OFR2 gives C6H9N3S2 in #4 (+1.5% equibiaxial strain in (001)) a theoretical smallest direct gap of 1.896 eV.

HSE06+D3 predicts that C6H6Br2N2O in #2 (keeping the C6H6I2N2O lattice) has a theoretical smallest direct gap of 4.085 eV.

DD-RSH-CAM predicts that C5N4 in #161 has a theoretical smallest direct gap of 9.732 eV.

DFT-HSE06 predicts that NiZnC4N4 in #132 (under 9 GPa pressure) has a theoretical smallest direct gap of 4.654 eV.

DFT-HSE06 predicts that Ag4SiGeS6 in #8 (under 8 GPa pressure) has a theoretical smallest direct gap of 2.220 eV.

DFT-PBEsol gives MoWO6 in #99 a theoretical smallest direct gap of 0.155 eV.

EV93 gives C10H9N3 in #2 (under 0.5 GPa pressure) a theoretical smallest direct gap of 2.776 eV.

B3LYP gives Ba4Si2N4Br2ICl in #1 (keeping the Ba4C2N4Br2ICl lattice) a theoretical smallest direct gap of 4.040 eV.

PBE0-1/3 gives NaScAs2O7 in #5 (+1% equibiaxial strain in (001)) a theoretical smallest direct gap of 7.405 eV.

DFT-HSE06 predicts that Sc2O2Se in Immm has a theoretical smallest direct gap of 3.821 eV.

AM05 gives BaSrAgBi in #216 (+2% equibiaxial strain in (111)) (remark: doubtful: the gap is so narrow that the bands may be crossed or inverted) a theoretical smallest direct gap of 0.365 eV.

DFT-r2SCAN gives Al5P3As2 in #5 a theoretical smallest direct gap of 2.231 eV.

r2SCAN0 predicts that orpiment (As2S3) in P21/c (-2% biaxial strain in the (010) plane) has a theoretical smallest direct gap of 3.791 eV. Experiment gives unstrained As2S3 (phase not stated) a smallest direct gap of 2.8 eV (single crystal, absorption).

TM predicts that HgTa2O6 in #136 (under biaxial strain of +3% in the (001) plane, other dimensions fixed) has a theoretical smallest direct gap of 1.964 eV.

HISS+SOC gives Ti6Ga2Se in Fm-3m (remark: doubtful: the gap is so narrow that the bands may be crossed or inverted) a theoretical smallest direct gap of 0.034 eV.

MS2 gives KSbSeTe in #160 a theoretical smallest direct gap of 1.440 eV.

GW (G₀W₀@r2SCAN) predicts that Sc6S2OSe6 in Imm2 has a theoretical smallest direct gap of 4.201 eV.

HSE06+D3 predicts that C2H9N4O4P in Cc (at 3 GPa) has a theoretical smallest direct gap of 6.494 eV.

DFT-PBEsol gives InGaP2 in #156 (+0.75% equibiaxial strain in (0001)) a theoretical smallest direct gap of 0.539 eV. In experiments on unstrained Ga0.5In0.5P (alloy, F-43m), the band gap is 1.9 eV (298 K, direct, random alloy (disordered Ga/In)).

DD-r2SCANH gives Cs2InCl5 in #123 a theoretical smallest direct gap of 6.678 eV.

DFT-HSE06 gives BaSrRhH5 in #44 (ε = +2.4% along [100], all other strain components zero) (remark: doubtful: the k-points may have missed a band edge, or a crossing of bands) a theoretical smallest direct gap of 1.310 eV.

HSEsol predicts that B7As3Sb4 in R3 (-2.4% biaxial strain in the (0001) plane) has a theoretical smallest direct gap of 2.309 eV.

DFT-r2SCAN predicts that Ba2BiI in #166 has a theoretical smallest direct gap of 1.263 eV.

DFT-PBEsol predicts that RbHSe in P21/m has a theoretical smallest direct gap of 2.526 eV.